Simulation summary

When substitutional Ti on Si sites at the (011) twin boundary of C54-TiSi2 (one antisite atom per 1.13 nm², with a the shortest axis and c the longest) is calculated with r2SCAN (remark: not checked against measurements), the impurity segregation energy at the most favourable site with respect to a substitutional lattice site in bulk TiSi2 (negative = exothermic) is -0.08 eV.